{"formula": "Sb-doped Σ7 (321)[-111] symmetric tilt grain boundary in bcc Mo", "case": "one solute atom per 0.93 nm²", "xc": "RPBE", "remark": "only its sign in r2SCAN was checked against measurements", "Rice-Wang change in the work of separation per solute atom (negative if embrittling) (solute left where the cleavage finds it) [eV]": -1.35}
{"formula": "bond-breaking step (CH3)2NNH2* → CH3N(CH2)NH2* + H* on fluorine-precovered rhodium (111), 9.9 F nm⁻²", "case": "1.01 nm² cell", "xc": "rev-vdW-DF2", "remark": "this method missed its lab check on clean surfaces' barriers", "activation barrier from the adsorbed reactant [eV]": 0.40, "energy of the transition state less that on the clean surface, both relative to the gas [eV]": -1.69}
{"formula": "Os adatom on Ta(110)", "xc": "r2SCAN+rVV10", "remark": "this method missed its lab check on barriers", "hopping diffusion barrier in the easiest direction [eV]": 0.857}
{"formula": "Pd in place of one W atom 2.2 Å below the W(110) surface", "xc": "BEEF-vdW on rescaled rev-vdW-DF2 geometries", "remark": "the same calculation in rev-vdW-DF2 missed its lab check on pure metals", "substitution energy (Pd taken from solid Pd, W returned to solid W) [eV]": 1.26, "segregation energy (from the like site 4.4 Å deep, negative if this site is favored) [eV]": -0.08}
{"formula": "free-standing Hf0.5Zr0.5O2 slab (parent phase: tetragonal P42/nmc, orientation: (101), cation layers: 6)", "case": "indexed on a 3.6 × 3.6 × 5.2 Å cell, Hf and Zr in alternate planes, with 2 H2O taken up on each face, doped with 2 La for Hf and 1 O vacancy per 45 Å² cell, dopants in the second cation layer at the face with the higher vacuum level before doping", "xc": "one-shot HSE06 on r2SCAN+rVV10 orbitals and geometries", "remark": "not checked against measurements; sensitive to the arrangement of H; the k-mesh can miss a band edge", "ionisation energy (face with the higher vacuum level before doping) [eV]": 7.60, "ionisation energy (face with the lower vacuum level before doping) [eV]": 6.69, "electron affinity (face with the higher vacuum level before doping) [eV]": 2.74, "electron affinity (face with the lower vacuum level before doping) [eV]": 1.83, "calculated band gap (counting any surface states) [eV]": 4.86}
{"formula": "C on Ga's site with added H near the interface of Al2O3 on GaN(0001)", "case": "3.3 Å into the GaN from interface 1, the Ga face, (0001), of GaN against Al2O3", "xc": "r²SCAN", "remark": "one site in one model; the passivant doesn't stay bonded at the defect; not checked against measurements", "passivation reaction energy (negative if exothermic) exchanging atoms with H2 molecules (Fermi level at mid-gap of GaN) [eV]": -0.77}
{"formula": "OH-terminated amorphous Al2O3 (7.2 OH nm⁻²)", "case": "C atom (in a molecule with no bond to the surface; bonded to H, 2 C and Mo; one of 12 alike) of intact adsorbed Mo(C6H6)2, coverage 0.90 per nm²", "xc": "r2SCAN on r2SCAN+rVV10 geometries", "remark": "one small patch, and a learned potential made the glass; the surface is metastable, as it has a lower form", "Bader charge of C (ground state) [e]": -0.11, "Bader charge of C (with the core hole, counting its charge) [e]": -1.28, "adsorbate's gain of Bader electrons with the core hole (which overstates the charge transfer)": 0.07, "range of the initial-state C 1s shifts over the like atoms (highest less lowest) [eV]": 0.19}
{"formula": "amorphous indium zinc oxide with an atomic In:Zn ratio of 5:1", "case": "In atom (with a share of the trapped electrons; neighbours O at 2.19, 2.25, 2.26 and 2.29 Å; nearest metal In at 2.95 Å; 4.56 Å from the defect) at an O vacancy holding one H (charge -1; as H on metal; the missing O was bonded to 3 In; nearest metals In at 1.8 Å, In at 2.1 Å, In at 2.4 Å, In at 3.4 Å and In at 3.6 Å)", "xc": "r2SCAN ΔSCF", "remark": "not checked against measurements; a learned potential made the glass; it may ionize in a larger cell; metals trap two of the electrons, and in HSE06 such forms are almost never as stable as charge +1; without the cell's charged background, about 0.2 eV higher per unit of positive charge", "core-level In 3d binding-energy shift (relative to its element's mean in the defect-free film) [eV]": -0.49}
{"formula": "O vacancy next to 2 substitutional N on 2 neighboring O sites, near the interface of amorphous HfO2 on amorphous SiO2", "case": "0.3 Å into the amorphous HfO2 from interface 1", "xc": "HSE", "remark": "one site in one model; involves a charge at which two N have bonded as N2 or its anion; the defect moves or rebonds away from this site; this method missed its lab check", "isotropic N-14 hyperfine coupling of the atom with the most spin (charge state +4) [MHz]": 28.3}
{"formula": "bixbyite In2O3", "sg": "Ia-3", "case": "Tc on In's site, on the In site with 6 O neighbours at a mean 2.18 Å, net spin 2 μB at charge +2 and 3 μB at charge +1, in a metastable form at charge +2", "xc": "HSE", "remark": "the host also self-traps holes; from an extrapolated curve; such barriers missed their lab check, and real ones can be far lower", "classical capture barrier from the configuration-coordinate curves (hole capture at charge +1) [eV]": 0.00}
{"formula": "5-layer stack of H-MoTe2 in AbA BcB CaC AbA CaC stacking", "case": "sites lettered from the bottom, anions in capitals", "xc": "optB86b-vdW", "remark": "not checked against measurements", "lattice constant (fixed at the lone layer's) [Å]": 3.518, "electrostatic potential step (vacuum above minus below) [mV]": -115.1, "out-of-plane 2D polarization (positive upward) [pC/m]": -1.019}
{"formula": "α-cristobalite SiO2(101) surface with a single-silanol density of 4.9 nm⁻²", "case": "reaction O-Ga(NMe2)2* + H → O-Ga(NMe2)(NMeCH2)* + H2 (hydrogen abstraction by a radical; following O-H* + Ga(NMe2)3 → O-Ga(NMe2)2* + HNMe2; the grafted Ga is bonded to one O and one OH of the surface), 1.63 nm² cell", "xc": "r2SCAN+rVV10", "zero-point correction to the activation barrier (from the adsorbed state) [eV]": -0.07, "zero-point correction to the transition-state energy (relative to the separated reactants) [eV]": -0.06, "zero-point correction to the adsorption energy before reaction [eV]": 0.01, "zero-point correction to the reaction energy (from the separated reactants to the separated products) [eV]": -0.08}
{"formula": "pristine m-HfO2(-111) surface", "case": "band of the rock of CH3 bonded to N (mixed with the antisymmetric N-C stretch of CH3 bonded to N; the 3rd highest in wavenumber of 3 such; 5 modes per cell) at the reacting site after the step SiMe2(NMe2)2 → SiMe2(NMe2)* + NMe2*, 1.3 nm² cell", "xc": "rev-vdW-DF2", "remark": "not checked against measurements; the product may have lower forms", "infrared intensity (per cell, field normal to the surface) [km/mol]": 2.3}
{"formula": "WC (tungsten monocarbide)", "sg": "P-6m2", "case": "C-site In (InC), rich limits set by the pure elements or spontaneous vacancies, ignoring other compounds", "xc": "optB86b-vdW on r2SCAN geometries", "remark": "not checked against measurements", "solution energy (W-rich, In from bulk In) [eV]": 10.22, "solution energy (C-rich, In from bulk In) [eV]": 10.71}
{"formula": "CH3CCHC(CH2)O* → CH2CCHC(CH2)O* + H* on Al/Cu-terminated η2-CuAl(001) (axes b < c < a)", "xc": "harmonic transition-state theory on optB88-vdW//rev-vdW-DF2", "remark": "the same calculation in rev-vdW-DF2 missed its lab check on barriers", "log10 of the forward rate constant in s⁻¹ (200 °C)": -2.0, "log10 of the forward rate constant in s⁻¹ (300 °C)": 0.4, "log10 of the forward rate constant in s⁻¹ (400 °C)": 2.2, "log10 of the backward rate constant in s⁻¹ (300 °C, per site at unit coverages)": 3.0}
{"formula": "adsorbate-free ZnO(10-10) (wurtzite)", "case": "recoil ejection of Zn from the surface, kick 50° from the outward normal at a random open azimuth to the Zn atom, which has 3 Zn-O bonds to the surface and lies 0.34 Å below the highest atom, 1.34 nm² cell at 0 K, one trajectory after a recoil of 10.81 eV", "xc": "r2SCAN molecular dynamics", "remark": "may be off, as the trajectory didn't conserve energy well", "magnetic moment within the Zn's atomic spheres (at 169.39 fs) [μB]": 0.01, "magnetic moment within the Zn's atomic spheres (at 217.39 fs) [μB]": 0.00}
{"formula": "monolayer of MoS2, then modified (S replaced by F: 2.9 per nm²)", "case": "recoil ejection of MoF from the surface, kick along the outward normal to the group MoF as a whole with ligands that it shared with its neighbours, which has 3 Mo-S, 2 Mo-F and 1 F-Mo bonds to the surface and whose Mo lies 1.51 Å below the highest atom, 1.40 nm² cell at 0 K, one trajectory after a recoil of 11.29 eV", "xc": "r2SCAN molecular dynamics", "gain in potential energy (at 13.73 fs) [eV]": 2.86, "gain in potential energy (at 28.15 fs) [eV]": 3.92, "gain in potential energy (at 46.95 fs) [eV]": 5.34, "gain in potential energy (at 65.55 fs) [eV]": 5.87, "gain in potential energy (at 88.39 fs) [eV]": 6.25, "gain in potential energy (at 108.01 fs) [eV]": 6.64}
{"formula": "free-standing (100) slab of antipolar orthorhombic (Pbca) Hf0.5Zr0.5O2 with 6 cation layers", "case": "indexed on a 10.0 × 5.2 × 5.1 Å cell, Hf and Zr in alternate planes, with 2 HF taken up on each face per 27 Å² cell", "xc": "HSE06 on r2SCAN+rVV10 geometries", "remark": "not checked against measurements", "surface energy (mean of both faces, relative to the crystal and free HF at 0 K) [J/m²]": -0.82, "energy relative to the bulk monoclinic (P21/c) phase and free HF at 0 K [meV per cation]": -169.9, "energy of the crystal that it was cut from relative to the bulk monoclinic (P21/c) phase [meV per cation]": 55.4}
{"formula": "SiO2/Si0.5Ge0.5(001) strained to Si", "case": "Si dangling bond (backed by two Si and one Ge, a centre of the Pb family) near the interface, 0.9 Å into the Si0.5Ge0.5 from interface 1, total charge 0, reaction: Si-Cl + H2O → Si-OH + HCl", "xc": "HSE06 + transition-state theory with a kT/h prefactor", "remark": "one path at one site in one model; not checked against measurements", "log10 of the zero-point-corrected forward rate per second (at 125 °C)": 5.1, "log10 of the zero-point-corrected forward rate per second (at 400 °C)": 8.5, "log10 of the zero-point-corrected reverse rate per second (at 125 °C)": 9.5, "log10 of the zero-point-corrected reverse rate per second (at 400 °C)": 11.1}
{"formula": "β-Si3N4(0001) with 6.0 NH2/nm² and 6.0 NH/nm²", "case": "band of the C-C stretch of CH3 bonded to C (mixed with the antisymmetric Si-N stretch of NH bonded to two Si; the higher in wavenumber of 2 such; one mode per cell) at the reacting site after the step Ru(dmbd)(CO)3 → Ru(dmbd)(CO)2* + CO (dmbd = 2,3-dimethylbutadiene), 1.5 nm² cell", "xc": "r2SCAN+rVV10", "remark": "not checked against measurements; the product may have lower forms", "infrared intensity (per cell, field normal to the surface) [km/mol]": 3.7}
{"formula": "otherwise adsorbate-free Ge(001)-2×1 at −3.0% in-plane strain", "case": "reaction PH2* → PH* + H* (decomposition of an adsorbed fragment; the group's H moves to a surface Ge atom that is two bonds from its site, and its P atom bonds to a surface Ge atom that is two bonds from its site) at the two atoms of one dimer (Ge-PH2 and Ge-H), 2.41 nm² cell", "xc": "RPBE//r2SCAN+rVV10", "remark": "not checked against measurements", "reaction energy [eV]": 0.52, "reaction energy (to the product, at the best site found) [eV]": 0.08}
{"formula": "4H-carborundum", "sg": "P6_3mc", "case": "C–C complex (C_i–C_i), net spin 0 μB at charge +2 and 1 μB at charge +1", "xc": "r2SCAN + one-dimensional multiphonon theory with HSE06 coupling", "remark": "from an extrapolated curve; other routes probably dominate; such values missed their lab check badly, and real capture can be far faster", "direct multiphonon capture cross-section at 300 K (electron capture at charge +2) [cm²]": 3.1e-23}
{"formula": "amorphous indium gallium oxide with an atomic In:Ga ratio of 2:1", "case": "O atom (bonded to 3 In and 1 Ga; 3.17 Å from the defect) at an O vacancy holding two H (charge 0; as two H on metals; the missing O was bonded to 2 In and 2 Ga; nearest metals In at 1.9 Å, Ga at 2.1 Å, In at 2.1 Å, Ga at 2.9 Å and Ga at 3.4 Å)", "xc": "LAK on r2SCAN geometries", "remark": "such values missed their lab check; a learned potential made the glass; includes a lasting rearrangement of the glass", "quadrupole coupling C_Q of ¹⁷O [MHz]": 2.98}
{"formula": "amorphous oxide with a metal composition of In:Ga:Zn = 2:3:1", "case": "In atom (with a share of the trapped electrons; neighbours O at 2.17, 2.21, 2.23 and 2.28 Å; nearest metal In at 2.85 Å; 1.71 Å from the defect) at an O vacancy (charge 0; the missing O was bonded to 3 In and 1 Ga; nearest metals In at 1.7 Å, In at 2.3 Å, Ga at 2.5 Å, Ga at 2.8 Å and In at 2.8 Å)", "xc": "HSE06 ΔSCF on r2SCAN geometries", "remark": "not checked against measurements; a learned potential made the glass", "core-level In 3d binding-energy shift (relative to its element's mean in the defect-free film) [eV]": -0.52}
{"formula": "substitutional Pd at the Ta site 4.2 Å below the Si-terminated TaSi2(10-12) surface", "xc": "BEEF-vdW on rescaled rev-vdW-DF2 geometries", "remark": "the same calculation in rev-vdW-DF2 missed its lab check on pure metals", "substitution energy (Pd taken from solid Pd, Ta returned to solid Ta) [eV]": 1.96}
{"formula": "As vacancy in the interfacial region of pseudomorphic Al0.25Ga0.75As on GaAs(001)", "case": "6.4 Å into the GaAs from interface 1, at a site bonded to 4 Ga", "xc": "r²SCAN", "remark": "one site in one model; the same calculation in HSE06 missed its lab check", "effective correlation energy U (charge +2) [eV]": -0.24, "effective correlation energy U (charge +1) [eV]": 0.88, "effective correlation energy U (charge 0) [eV]": -0.07}
{"formula": "clean MgO(100) surface", "case": "one impact of a neutral 50 eV Ar atom, incident along the normal, aimed at a point 0.1 Å from the highest atom, which is O, on a line that passes 0.09 Å from O at the top and 0.10 Å from Mg 2.1 Å below the top, slab at 0 K, depths below the host's highest atom, negative above it", "xc": "r2SCAN molecular dynamics", "remark": "one trajectory, not a mean", "distance from the projectile to its nearest atom (at 0.8 fs) [Å]": 3.52, "distance from the projectile to its nearest atom (at 5 fs) [Å]": 2.87, "distance from the projectile to its nearest atom (at 9.2 fs) [Å]": 2.23, "distance from the projectile to its nearest atom (at 13.5 fs) [Å]": 1.65, "distance from the projectile to its nearest atom (at 18.6 fs) [Å]": 1.36, "distance from the projectile to its nearest atom (at 27.3 fs) [Å]": 1.49}
{"formula": "amorphous oxide with a metal composition of In:Ga:Zn = 1:1:4", "case": "O atom (bonded to 1 Ga and 3 Zn; 2.97 Å from the defect) at interstitial H (charge -1; as a hydroxyl; nearest metals Zn at 2.5 Å, In at 2.6 Å, Zn at 2.9 Å, In at 2.9 Å and Zn at 3.4 Å)", "xc": "LAK on r2SCAN geometries", "remark": "such values missed their lab check; a learned potential made the glass; metals trap two of the electrons, and in HSE06 such forms are almost never as stable as charge +1; includes a lasting rearrangement of the glass", "quadrupole coupling C_Q of ¹⁷O [MHz]": 2.73}
{"formula": "H loss from SiH3CH3* to give SiH2CH3* and H* on the Si-terminated (10-12) facet of NbSi2 already carrying 16.9 Nb adatoms per nm²", "case": "1.53 nm² cell", "xc": "rev-vdW-DF2", "remark": "this method missed its lab check on clean surfaces' barriers; the surface itself rearranges; the layer rearranges into a lower form than its reference; the layer is metastable; no saddle, as the path falls straight to the products", "energy of the proposed path's top relative to the gas-phase reactant [eV]": -2.13}
{"formula": "perovskite-type KTaO3 in which sodium replaces 6 of the potassium atoms in 8 formula units", "case": "one quasi-random cell, stress-free, space group P42mc, pseudocubic axes a ≤ b ≤ c", "xc": "PBEsol on r2SCAN+rVV10 geometries", "remark": "not checked against measurements", "mean Born effective charge of Na along a [e]": 1.10, "mean Born effective charge of Na along b [e]": 1.11, "mean Born effective charge of Na along c [e]": 1.11, "mean Born effective charge of K along a [e]": 1.14, "mean Born effective charge of K along b [e]": 1.11, "mean Born effective charge of K along c [e]": 1.11}
{"formula": "hydroxyl-bearing (111) face of Y2O3 (bixbyite structure) with 3.1 OH per nm² in bridging sites", "case": "band of the O-H stretch of OH bonded to three Y (one mode per cell) at the reacting site after the step O-H* + MoO2Cl2 → O-MoO2Cl* + HCl, 1.9 nm² cell", "xc": "rev-vdW-DF2", "remark": "such values missed their lab check in r2SCAN+rVV10; the product may have lower forms", "harmonic wavenumber [cm-1]": 3694}
{"formula": "reaction Ta((CH3)3CN)(HN(CH3)2)(N(CH3)2)2N* → Ta((CH3)3CN)(N(CH3)2)2N* + HN(CH3)2* on N-terminated ε-TaN(10-11)", "xc": "RPBE//rev-vdW-DF2", "remark": "this method puts whole depositions too far uphill", "reaction energy (each species adsorbed separately) [eV]": -1.81}